Simulation summary

With r2SCAN+rVV10, we obtain for the ligand transfer F* + SiHCl(CH3)2 → Cl* + SiHF(CH3)2, which hands Cl to a top Cd atom (originally bonded to 7 F) on CdF2 surface with (111) orientation (1.50 nm² supercell) a r(Cl–Cd) for the newly formed bond, product of 2.67 angstrom.